First-principles data

(11-20) SnZnCTe surface [R3m, no. 160], 3.8 Å thick layer; DFT-PBEsol; E_vac − E_CBM 4.40 eV
(11-20) Ga3P2As surface [P3m1, no. 156], 3.9 Å thick layer; HSE06@PBE; E_vac − E_CBM 3.42 eV